Calculated properties

Crystal & Space group & Method & Volume-normalised absorption cross-section of a small spherical particle in water over 400–700 nm [μm²/μm³] & Volume-normalised absorption cross-section of a small spherical particle in water over 700–1350 nm [μm²/μm³] \\
\hline
ThPa$_3$O$_8$ & R$\bar{3}$m & r2SCAN & 6.8 & 18 \\